DFT results

compound; symmetry; system; theory; bond length d of the most stretched Si–Si pair at a tensile strain of 0% [Å]; bond length d of the most stretched Si–Si pair at a tensile strain of 1% [Å]; bond length d of the most stretched Si–Si pair at a tensile strain of 2.5% [Å]; bond length d of the most stretched Si–Si pair at a tensile strain of 5% [Å]; bond length d of the most stretched Si–Si pair at a tensile strain of 7.5% [Å]; bond length d of the most stretched Si–Si pair at a tensile strain of 10% [Å]
silicon; Fd3̄m; ordered substitutional alloy with Bi occupying 1/16 of the Si sites, Si₁₅Bi (F4̄3m), uncharged cell, stretched in the [111] direction with all other strains free to relax; DFT (r2SCAN); 2.382; 2.396; 2.419; 2.466; 2.525; 2.593